Simulation summary

HSE06 hybrid DFT run on orthorhombic Sb₂Se₃ [Pnma], S substituting for Se (S_Se), on the 4c site with 3 Sb neighbours at a mean 2.76 Å finished: distance from the S atom to its nearest neighbour, Se (charge +2) = 2.24 Å, displacement of the S atom from the lattice site (charge +2) = 0.89 Å